Relaxed structures from a DFT study of these cases:
- the etch step (*Si)SiI3 + I(g) → *Si• + SiI4(g) (I• breaking the last Si-Si back bond; once the site has reacted with 2 HI) on Si(111), with one H on each top Si atom
- the etch step I(g) → I (on its neighbour Si), with the surface's Si-Si parted (the first reaction of I• near the Si-Si back bond of (*Si)SiI3; once the site has reacted with 2 HI) on Si(111), with one H on each top Si atom

They can include metastable forms and reference structures, such as a clean host or a free molecule. Learned potentials proposed many of the starting structures, and made any amorphous part.

A slab (H19I3Si54), relaxed in r2SCAN+rVV10 with the first 27 atoms held:
76
Lattice="11.531 0 0 -5.7655 9.9861 0 0 0 25" pbc="T T F"
H 1.922 1.11 6
H 5.765 1.11 6
H 9.609 1.11 6
H 0 4.438 6
H 3.844 4.438 6
H 7.687 4.438 6
H -1.922 7.767 6
H 1.922 7.767 6
H 5.766 7.767 6
Si 1.922 1.11 7.496
Si 5.765 1.11 7.496
Si 9.609 1.11 7.496
Si 0 4.438 7.496
Si 3.844 4.438 7.496
Si 7.687 4.438 7.496
Si -1.922 7.767 7.496
Si 1.922 7.767 7.496
Si 5.766 7.767 7.496
Si 0 0 8.28
Si 3.844 0 8.28
Si 7.687 0 8.28
Si -1.922 3.329 8.28
Si 1.922 3.329 8.28
Si 5.766 3.329 8.28
Si -3.844 6.657 8.28
Si 0 6.657 8.28
Si 3.844 6.657 8.28
Si 9.61 3.323 10.6
Si 3.844 6.639 10.64
Si -3.855 6.676 10.595
Si 0.013 6.675 10.597
Si 1.927 9.977 10.625
Si 5.758 9.976 10.624
Si 3.843 0.063 10.689
Si 1.936 3.325 10.659
Si 5.752 3.329 10.658
Si -1.921 5.564 11.274
Si -0.005 2.214 11.381
Si 7.694 2.214 11.38
Si 1.904 5.547 11.428
Si 5.788 5.548 11.425
Si -3.841 8.88 11.403
Si -0.003 8.88 11.403
Si 3.844 8.857 11.42
Si 3.844 2.292 11.641
Si -1.923 5.56 13.562
Si -0.03 2.19 13.713
Si 7.719 2.191 13.709
Si -3.874 8.784 13.742
Si 0.03 8.789 13.743
Si 1.808 5.502 13.782
Si 5.877 5.497 13.779
Si 3.843 8.811 13.774
Si 3.842 2.035 14.167
H 4.741 4.66 14.237
H 2.943 4.67 14.257
Si -0.136 4.413 14.441
Si 7.821 4.413 14.442
Si 9.609 1.056 14.504
Si -1.921 7.711 14.482
Si 1.783 0.971 14.558
Si 5.906 0.978 14.556
Si 1.932 7.697 14.558
Si 5.753 7.693 14.556
H -0.434 4.484 15.893
H 8.114 4.475 15.896
H 1.499 0.89 16.016
H 6.199 0.901 16.013
H 9.608 1.106 15.998
H -1.922 7.595 15.971
H 5.786 7.745 16.049
H 1.903 7.743 16.051
Si 3.836 2.886 16.503
I 1.915 4.086 17.469
I 5.728 4.144 17.456
I 3.86 0.739 17.789

A slab (H19I3Si54), relaxed in r2SCAN+rVV10 with the first 27 atoms held:
76
Lattice="11.531 0 0 -5.7655 9.9861 0 0 0 25" pbc="T T F"
H 1.922 1.11 6
H 5.765 1.11 6
H 9.609 1.11 6
H 0 4.438 6
H 3.844 4.438 6
H 7.687 4.438 6
H -1.922 7.767 6
H 1.922 7.767 6
H 5.766 7.767 6
Si 1.922 1.11 7.496
Si 5.765 1.11 7.496
Si 9.609 1.11 7.496
Si 0 4.438 7.496
Si 3.844 4.438 7.496
Si 7.687 4.438 7.496
Si -1.922 7.767 7.496
Si 1.922 7.767 7.496
Si 5.766 7.767 7.496
Si 0 0 8.28
Si 3.844 0 8.28
Si 7.687 0 8.28
Si -1.922 3.329 8.28
Si 1.922 3.329 8.28
Si 5.766 3.329 8.28
Si -3.844 6.657 8.28
Si 0 6.657 8.28
Si 3.844 6.657 8.28
Si 9.609 3.309 10.628
Si -3.824 6.655 10.593
Si -0.017 6.653 10.594
Si 3.844 6.651 10.632
Si 1.929 9.984 10.623
Si 5.759 9.984 10.623
Si 3.844 0.084 10.661
Si 1.932 3.327 10.665
Si 5.756 3.328 10.664
Si -3.825 8.876 11.325
Si -0.017 8.874 11.324
Si 0.004 2.21 11.432
Si 7.684 2.21 11.432
Si -1.921 5.531 11.382
Si 1.894 5.561 11.39
Si 5.797 5.562 11.389
Si 3.844 8.865 11.421
Si 3.845 2.302 11.652
Si -3.834 8.792 13.629
Si -0.009 8.793 13.628
Si -1.922 5.506 13.718
Si 1.806 5.545 13.727
Si 5.882 5.542 13.725
Si 0.001 2.175 13.788
Si 7.688 2.173 13.788
Si 3.844 8.833 13.775
H 2.972 4.724 14.132
H 4.715 4.719 14.123
Si 3.845 2.116 14.202
Si 1.851 0.931 14.547
Si 5.838 0.931 14.547
Si 9.611 1.062 14.544
Si -0.049 4.403 14.53
Si 7.737 4.401 14.53
Si -1.921 7.726 14.457
Si 1.891 7.748 14.496
Si 5.797 7.746 14.496
H 1.657 0.604 15.981
H 6.032 0.602 15.981
H 9.611 1.067 16.04
H -0.086 4.48 16.018
H 7.776 4.479 16.019
H -1.921 7.784 15.95
H 1.738 7.861 15.974
H 5.951 7.858 15.974
Si 3.846 3.327 16.485
I 3.847 5.773 16.909
I 1.903 2.664 17.896
I 5.789 2.663 17.894

A slab (H19I3Si54), relaxed in r2SCAN+rVV10 with the first 27 atoms held:
76
Lattice="11.531 0 0 -5.7655 9.9861 0 0 0 25" pbc="T T F"
H 1.922 1.11 6
H 5.765 1.11 6
H 9.609 1.11 6
H 0 4.438 6
H 3.844 4.438 6
H 7.687 4.438 6
H -1.922 7.767 6
H 1.922 7.767 6
H 5.766 7.767 6
Si 1.922 1.11 7.496
Si 5.765 1.11 7.496
Si 9.609 1.11 7.496
Si 0 4.438 7.496
Si 3.844 4.438 7.496
Si 7.687 4.438 7.496
Si -1.922 7.767 7.496
Si 1.922 7.767 7.496
Si 5.766 7.767 7.496
Si 0 0 8.28
Si 3.844 0 8.28
Si 7.687 0 8.28
Si -1.922 3.329 8.28
Si 1.922 3.329 8.28
Si 5.766 3.329 8.28
Si -3.844 6.657 8.28
Si 0 6.657 8.28
Si 3.844 6.657 8.28
Si 7.69 0.007 10.623
Si 11.513 0.01 10.627
Si 5.76 3.331 10.633
Si 9.604 3.325 10.623
Si -3.84 6.673 10.595
Si -1.932 9.97 10.592
Si 1.928 3.337 10.664
Si 0.073 6.614 10.661
Si 3.837 6.649 10.665
Si -1.915 5.565 11.327
Si -0.008 8.86 11.323
Si -0.005 2.227 11.428
Si 3.843 2.183 11.388
Si 7.679 2.225 11.421
Si 5.79 5.565 11.394
Si -3.857 8.885 11.379
Si 3.835 8.877 11.433
Si 1.995 5.504 11.652
Si -1.99 5.6 13.632
Si -0.072 8.908 13.627
Si 3.792 2.121 13.724
Si 5.824 5.657 13.732
Si -3.874 8.907 13.713
Si -0.037 2.245 13.782
Si 7.654 2.24 13.775
Si 3.808 8.898 13.79
H 3.679 3.547 14.111
H 4.529 5.072 14.153
Si 1.835 5.596 14.205
Si 1.871 1.095 14.528
Si 5.74 1.088 14.495
Si 9.574 1.135 14.542
Si -0.19 4.466 14.546
Si 7.688 4.474 14.499
Si -1.956 7.792 14.454
Si 5.769 7.836 14.529
Si 1.806 7.915 14.55
H -1.914 7.775 15.948
H 5.766 0.894 15.972
H 1.909 1.02 16.017
H 9.581 1.135 16.038
H -0.569 4.451 15.981
H 7.864 4.548 15.977
H 5.863 7.829 16.017
H 1.614 8.247 15.983
Si 2.889 4.988 16.482
I 4.99 3.736 16.908
I 1.337 3.654 17.9
I 3.312 7.003 17.882

A slab (H19I3Si54), relaxed in r2SCAN+rVV10 with the first 27 atoms held:
76
Lattice="11.531 0 0 -5.7655 9.9861 0 0 0 27.5" pbc="T T F"
H 1.922 1.11 6
H 5.765 1.11 6
H 9.609 1.11 6
H 0 4.438 6
H 3.844 4.438 6
H 7.687 4.438 6
H -1.922 7.767 6
H 1.922 7.767 6
H 5.766 7.767 6
Si 1.922 1.11 7.496
Si 5.765 1.11 7.496
Si 9.609 1.11 7.496
Si 0 4.438 7.496
Si 3.844 4.438 7.496
Si 7.687 4.438 7.496
Si -1.922 7.767 7.496
Si 1.922 7.767 7.496
Si 5.766 7.767 7.496
Si 0 0 8.28
Si 3.844 0 8.28
Si 7.687 0 8.28
Si -1.922 3.329 8.28
Si 1.922 3.329 8.28
Si 5.766 3.329 8.28
Si -3.844 6.657 8.28
Si 0 6.657 8.28
Si 3.844 6.657 8.28
Si 9.61 3.322 10.6
Si 3.844 6.638 10.64
Si -3.855 6.675 10.595
Si 0.014 6.674 10.597
Si 1.928 9.975 10.625
Si 5.759 9.975 10.625
Si 3.844 0.062 10.689
Si 1.936 3.325 10.659
Si 5.752 3.327 10.659
Si -1.921 5.564 11.271
Si -0.005 2.212 11.383
Si 7.694 2.213 11.381
Si 1.904 5.546 11.427
Si 5.789 5.548 11.424
Si -3.839 8.879 11.402
Si -0.003 8.879 11.403
Si 3.844 8.854 11.419
Si 3.844 2.289 11.641
Si -1.921 5.56 13.558
Si -0.03 2.188 13.714
Si 7.72 2.189 13.711
Si -3.874 8.782 13.74
Si 0.029 8.788 13.741
Si 1.809 5.501 13.782
Si 5.879 5.494 13.777
Si 3.843 8.811 13.772
Si 3.843 2.033 14.172
H 4.746 4.651 14.233
H 2.945 4.671 14.255
Si -0.135 4.413 14.44
Si 7.825 4.412 14.441
Si 9.61 1.054 14.504
Si -1.921 7.709 14.48
Si 1.782 0.97 14.559
Si 5.906 0.976 14.558
Si 1.932 7.697 14.554
Si 5.751 7.69 14.554
H -0.434 4.484 15.892
H 8.12 4.478 15.894
H 1.491 0.885 16.015
H 6.204 0.892 16.014
H 9.609 1.103 15.998
H -1.921 7.589 15.968
H 1.902 7.749 16.047
H 5.785 7.743 16.046
Si 3.838 2.869 16.507
I 1.922 4.079 17.468
I 5.736 4.117 17.454
I 3.855 0.719 17.789

A slab (H19I4Si54, net moment 1 μB), relaxed in r2SCAN+rVV10 with the first 27 atoms held:
77
Lattice="11.531 0 0 -5.7655 9.9861 0 0 0 27.5" pbc="T T F"
H 1.922 1.11 6
H 5.765 1.11 6
H 9.609 1.11 6
H 0 4.438 6
H 3.844 4.438 6
H 7.687 4.438 6
H -1.922 7.767 6
H 1.922 7.767 6
H 5.766 7.767 6
Si 1.922 1.11 7.496
Si 5.765 1.11 7.496
Si 9.609 1.11 7.496
Si 0 4.438 7.496
Si 3.844 4.438 7.496
Si 7.687 4.438 7.496
Si -1.922 7.767 7.496
Si 1.922 7.767 7.496
Si 5.766 7.767 7.496
Si 0 0 8.28
Si 3.844 0 8.28
Si 7.687 0 8.28
Si -1.922 3.329 8.28
Si 1.922 3.329 8.28
Si 5.766 3.329 8.28
Si -3.844 6.657 8.28
Si 0 6.657 8.28
Si 3.844 6.657 8.28
Si 9.609 3.317 10.598
Si 3.844 6.637 10.64
Si 0.016 6.674 10.597
Si 7.675 6.675 10.596
Si 1.931 9.976 10.624
Si 5.755 9.975 10.624
Si 3.844 0.07 10.691
Si 1.938 3.326 10.659
Si 5.75 3.327 10.659
Si -1.92 5.562 11.261
Si -0.003 2.211 11.377
Si 7.692 2.213 11.38
Si 1.903 5.547 11.43
Si 5.788 5.548 11.427
Si -3.836 8.88 11.399
Si -0.005 8.881 11.397
Si 3.844 8.852 11.423
Si 3.844 2.294 11.653
Si -1.919 5.539 13.551
Si -0.032 2.183 13.704
Si 7.719 2.186 13.708
Si -3.894 8.797 13.746
Si 0.045 8.804 13.743
Si 1.807 5.5 13.784
Si 5.882 5.494 13.78
Si 3.841 8.81 13.777
Si 3.842 2.059 14.192
H 2.95 4.675 14.245
H 4.745 4.652 14.227
Si -0.13 4.401 14.44
Si 7.823 4.405 14.443
Si -1.921 7.713 14.395
Si 9.61 1.054 14.503
Si 1.784 0.985 14.565
Si 5.901 0.989 14.567
Si 1.932 7.693 14.565
Si 5.746 7.686 14.564
H -0.448 4.456 15.886
H 8.138 4.467 15.891
H 1.469 0.895 16.016
H 6.216 0.893 16.017
H 9.612 1.108 15.996
H -1.913 7.523 15.977
H 5.783 7.745 16.055
H 1.898 7.752 16.056
Si 3.836 2.918 16.524
I 1.928 4.163 17.448
I 5.752 4.158 17.44
I 3.843 0.751 17.76
I -1.807 6.677 17.873

A slab (H19I4Si54, net moment 1 μB), relaxed in r2SCAN+rVV10 with the first 27 atoms held:
77
Lattice="11.531 0 0 -5.7655 9.9861 0 0 0 27.5" pbc="T T F"
H 1.922 1.11 6
H 5.765 1.11 6
H 9.609 1.11 6
H 0 4.438 6
H 3.844 4.438 6
H 7.687 4.438 6
H -1.922 7.767 6
H 1.922 7.767 6
H 5.766 7.767 6
Si 1.922 1.11 7.496
Si 5.765 1.11 7.496
Si 9.609 1.11 7.496
Si 0 4.438 7.496
Si 3.844 4.438 7.496
Si 7.687 4.438 7.496
Si -1.922 7.767 7.496
Si 1.922 7.767 7.496
Si 5.766 7.767 7.496
Si 0 0 8.28
Si 3.844 0 8.28
Si 7.687 0 8.28
Si -1.922 3.329 8.28
Si 1.922 3.329 8.28
Si 5.766 3.329 8.28
Si -3.844 6.657 8.28
Si 0 6.657 8.28
Si 3.844 6.657 8.28
Si -1.914 3.323 10.602
Si 3.845 6.639 10.638
Si -3.85 6.676 10.592
Si 0.015 6.672 10.603
Si 1.926 9.975 10.623
Si 5.759 9.977 10.627
Si 3.841 0.057 10.687
Si 1.931 3.326 10.66
Si 5.754 3.326 10.653
Si -1.922 5.563 11.282
Si -0.003 2.211 11.401
Si 7.698 2.215 11.371
Si 1.909 5.545 11.436
Si 5.792 5.548 11.407
Si -3.842 8.876 11.406
Si -0.005 8.879 11.407
Si 3.841 8.856 11.417
Si 3.842 2.289 11.625
Si -1.93 5.561 13.573
Si -0.023 2.189 13.741
Si 7.732 2.195 13.697
Si -3.889 8.764 13.744
Si 0.014 8.798 13.749
Si 1.804 5.517 13.794
Si 5.868 5.484 13.752
Si 3.836 8.813 13.767
Si 3.836 2.029 14.138
H 4.736 4.616 14.168
H 2.938 4.709 14.311
Si 7.808 4.41 14.446
Si 5.909 0.998 14.535
Si 9.61 1.052 14.512
Si -0.137 4.423 14.451
Si -1.931 7.711 14.494
Si 5.728 7.672 14.55
Si 1.792 0.95 14.564
Si 1.921 7.715 14.559
H -0.435 4.531 15.9
H 8.054 4.456 15.911
H 1.552 0.851 16.028
H 6.219 0.949 15.991
H 9.591 1.096 16.005
H -1.932 7.596 15.982
H 5.75 7.711 16.039
H 1.899 7.761 16.052
Si 3.775 2.894 16.461
I 5.527 4.329 17.418
I 1.746 3.756 17.537
I 4.041 0.685 17.742
I -4.267 8.971 18.592

A slab (H19I4Si54, net moment 1 μB), relaxed in r2SCAN+rVV10 with the first 27 atoms held:
77
Lattice="11.531 0 0 -5.7655 9.9861 0 0 0 27.5" pbc="T T F"
H 1.922 1.11 6
H 5.765 1.11 6
H 9.609 1.11 6
H 0 4.438 6
H 3.844 4.438 6
H 7.687 4.438 6
H -1.922 7.767 6
H 1.922 7.767 6
H 5.766 7.767 6
Si 1.922 1.11 7.496
Si 5.765 1.11 7.496
Si 9.609 1.11 7.496
Si 0 4.438 7.496
Si 3.844 4.438 7.496
Si 7.687 4.438 7.496
Si -1.922 7.767 7.496
Si 1.922 7.767 7.496
Si 5.766 7.767 7.496
Si 0 0 8.28
Si 3.844 0 8.28
Si 7.687 0 8.28
Si -1.922 3.329 8.28
Si 1.922 3.329 8.28
Si 5.766 3.329 8.28
Si -3.844 6.657 8.28
Si 0 6.657 8.28
Si 3.844 6.657 8.28
Si -1.915 3.323 10.601
Si 3.845 6.639 10.638
Si -3.851 6.676 10.593
Si 0.015 6.672 10.602
Si 1.926 9.975 10.624
Si 5.759 9.977 10.627
Si 3.841 0.057 10.687
Si 1.931 3.326 10.659
Si 5.754 3.326 10.653
Si -1.922 5.563 11.282
Si -0.004 2.211 11.399
Si 7.698 2.214 11.371
Si 1.909 5.545 11.435
Si 5.791 5.548 11.409
Si -3.843 8.876 11.407
Si -0.005 8.879 11.407
Si 3.841 8.856 11.418
Si 3.843 2.289 11.624
Si -1.928 5.561 13.572
Si -0.024 2.19 13.738
Si 7.732 2.195 13.698
Si -3.889 8.764 13.746
Si 0.015 8.798 13.748
Si 1.804 5.516 13.792
Si 5.869 5.484 13.754
Si 3.837 8.814 13.769
Si 3.836 2.029 14.136
H 4.74 4.616 14.176
H 2.94 4.709 14.306
Si 7.81 4.411 14.445
Si 5.909 0.998 14.536
Si 9.61 1.053 14.512
Si -0.135 4.422 14.45
Si -1.93 7.711 14.493
Si 1.791 0.953 14.562
Si 1.921 7.714 14.558
Si 5.729 7.672 14.552
H -0.43 4.527 15.9
H 8.06 4.456 15.909
H 1.547 0.859 16.027
H 6.215 0.946 15.993
H 9.591 1.099 16.005
H -1.931 7.593 15.981
H 5.752 7.711 16.041
H 1.898 7.761 16.051
Si 3.778 2.89 16.46
I 5.548 4.299 17.421
I 1.762 3.782 17.535
I 4.021 0.675 17.734
I -4.333 9.043 18.62

A slab (H19I4Si54, net moment 1 μB), relaxed in r2SCAN+rVV10 with the first 27 atoms held:
77
Lattice="11.531 0 0 -5.7655 9.9861 0 0 0 27.5" pbc="T T F"
H 1.922 1.11 6
H 5.765 1.11 6
H 9.609 1.11 6
H 0 4.438 6
H 3.844 4.438 6
H 7.687 4.438 6
H -1.922 7.767 6
H 1.922 7.767 6
H 5.766 7.767 6
Si 1.922 1.11 7.496
Si 5.765 1.11 7.496
Si 9.609 1.11 7.496
Si 0 4.438 7.496
Si 3.844 4.438 7.496
Si 7.687 4.438 7.496
Si -1.922 7.767 7.496
Si 1.922 7.767 7.496
Si 5.766 7.767 7.496
Si 0 0 8.28
Si 3.844 0 8.28
Si 7.687 0 8.28
Si -1.922 3.329 8.28
Si 1.922 3.329 8.28
Si 5.766 3.329 8.28
Si -3.844 6.657 8.28
Si 0 6.657 8.28
Si 3.844 6.657 8.28
Si 3.844 0.005 10.629
Si 7.691 0.001 10.631
Si 11.526 0.001 10.631
Si -1.922 3.329 10.626
Si 1.92 3.327 10.634
Si 5.768 3.328 10.633
Si 0.011 6.664 10.622
Si 3.844 6.651 10.639
Si 7.679 6.667 10.62
Si -0.003 2.22 11.421
Si 3.845 2.227 11.431
Si 7.691 2.22 11.42
Si 1.92 5.542 11.432
Si 5.772 5.544 11.425
Si -1.921 5.561 11.368
Si -3.845 8.884 11.415
Si 0.001 8.883 11.414
Si 3.844 8.87 11.423
Si -1.922 5.588 13.697
Si 3.843 2.141 13.764
Si -0.016 2.221 13.774
Si 7.704 2.222 13.773
Si 1.828 5.558 13.787
Si 5.858 5.553 13.777
Si -3.855 8.886 13.764
Si 0.007 8.89 13.762
Si 3.841 8.856 13.777
H 4.731 4.747 14.313
H 2.956 4.766 14.343
Si 1.905 1.117 14.543
Si 5.782 1.119 14.542
Si 9.609 1.09 14.538
Si -0.079 4.45 14.508
Si 7.765 4.45 14.506
Si -1.922 7.788 14.514
Si 1.911 7.769 14.55
Si 5.769 7.762 14.55
H 1.894 1.072 16.034
H 5.799 1.069 16.032
H 9.61 1.099 16.034
H -0.185 4.495 15.999
H 7.864 4.495 15.998
H -1.921 7.74 16.01
H 1.9 7.789 16.045
H 5.784 7.778 16.045
I 5.684 3.895 17.849
I 1.752 3.762 18.063
I 3.874 0.449 18.721
Si 3.807 2.87 19.026
I 3.926 3.395 21.402

A slab (H19I4Si54, net moment 0.2 μB), relaxed in r2SCAN+rVV10 with the first 27 atoms held:
77
Lattice="11.531 0 0 -5.7655 9.9861 0 0 0 27.5" pbc="T T F"
H 1.922 1.11 6
H 5.765 1.11 6
H 9.609 1.11 6
H 0 4.438 6
H 3.844 4.438 6
H 7.687 4.438 6
H -1.922 7.767 6
H 1.922 7.767 6
H 5.766 7.767 6
Si 1.922 1.11 7.496
Si 5.765 1.11 7.496
Si 9.609 1.11 7.496
Si 0 4.438 7.496
Si 3.844 4.438 7.496
Si 7.687 4.438 7.496
Si -1.922 7.767 7.496
Si 1.922 7.767 7.496
Si 5.766 7.767 7.496
Si 0 0 8.28
Si 3.844 0 8.28
Si 7.687 0 8.28
Si -1.922 3.329 8.28
Si 1.922 3.329 8.28
Si 5.766 3.329 8.28
Si -3.844 6.657 8.28
Si 0 6.657 8.28
Si 3.844 6.657 8.28
Si -1.915 3.321 10.598
Si 3.851 6.632 10.639
Si 0.017 6.669 10.596
Si 7.677 6.672 10.597
Si 1.933 9.977 10.614
Si 5.769 9.971 10.625
Si 3.842 0.062 10.687
Si 1.944 3.32 10.66
Si 5.751 3.325 10.659
Si -1.923 5.565 11.286
Si -0.005 2.214 11.392
Si 7.694 2.216 11.378
Si 1.903 5.545 11.437
Si 5.791 5.546 11.442
Si -3.839 8.874 11.427
Si 0 8.883 11.388
Si 3.841 8.857 11.412
Si 3.843 2.285 11.659
Si -1.921 5.556 13.574
Si -0.022 2.182 13.724
Si 7.723 2.191 13.703
Si 0.038 8.789 13.715
Si 1.811 5.498 13.791
Si 5.881 5.495 13.799
Si -3.871 8.769 13.771
Si 3.847 8.809 13.754
Si 3.847 2.038 14.194
H 4.742 4.643 14.228
H 2.95 4.668 14.255
Si 5.909 0.974 14.549
Si 9.606 1.051 14.499
Si -0.136 4.41 14.454
Si 7.822 4.405 14.467
Si -1.897 7.714 14.484
Si 1.932 7.703 14.546
Si 1.787 0.963 14.574
Si 5.735 7.694 14.573
H 8.125 4.433 15.916
H -0.442 4.49 15.902
H 1.483 0.881 16.027
H 6.227 0.881 15.999
H 9.598 1.091 15.992
H -1.821 7.611 15.968
H 1.897 7.768 16.036
H 5.7 7.766 16.058
Si 3.853 2.844 16.549
I 1.892 3.999 17.469
I 5.724 4.17 17.459
I 3.869 0.65 17.753
I -3.648 6.96 18.094
